First-principles data

cesium cadmium tin telluride (Cs2Cd2SnTe4) (C2/m) by PBEsol → lowest q = 0 optical phonon frequency ν_opt (minus sign if imaginary) 35.33 1/cm, average ε_∞ 8.287, orientationally averaged refractive index in the long-wavelength limit 2.879
MgCd2HgO4 (Cmmm) by WC → theoretical band gap 0.00 eV